Compound; Space group; Method; Phonon frequency ω of the mode with the highest Raman intensity [cm⁻¹]; Area percentage of the strongest Raman peak; Raman efficiency of the strongest peak [×10⁻⁹ per cm per sr]; Differential Raman cross section per unit volume summed over all lines [×10⁻⁹ per cm per sr]; ⟨ε_∞⟩
NaSr3Be3(BO3)3F4; R3m; r2SCAN; 996; 18; 6.8; 38; 2.49
BaGe2P2; P42mc; r2SCAN; 339; 27; 4700; 17000; 10.85
Cd3ZnTe4; P-43m; r²SCAN+rVV10 and r²SCAN; 133; 48; 110; 230; 7.61
Ca3MoN4; Pmn21; r2SCAN; 850; 18; 220; 1200; 4.97